First-principles data

Calculations on a neutral Ar_i center in KNaTeBr6 (#149) (27-atom cell, from the pure elements) with MACE-MPA-0 (machine-learned potential) (remark: doubtful) yield a defect formation energy of 0.4 eV.

Calculations on a neutral Pt_Fe center (site 2 of 2) in Fe2Pt (#62) (24-atom cell, Pt-rich) with GGA-PBEsol yield a defect formation energy of -0.5 eV.